DFT results

r²SCAN gives a Ga vacancy near the interface between HfO2 and GaAs(110) (3.3 Å toward the GaAs interior from interface 2, at the lower (110) face of GaAs against HfO2, 4 As neighbour shell) (remark: one site in one model; the defect moves or rebonds away from this site; the same calculation in HSE06 missed its lab check) a (+1/-2) charge transition level above the VBM of GaAs of 0.16 eV.
HSE predicts that a Ga dangling bond (backed by two As and one O) with Si in place of the Ga near the interface of Al2O3 on Ga-terminated GaAs(001) (0.7 Å inside GaAs from interface 1, the cation-terminated top GaAs (001) surface capped by Al2O3) (remark: one site in one model; one charge is only metastable; this method missed its lab check) has a (0/-1) charge transition level above the VBM of GaAs of 2.43 eV.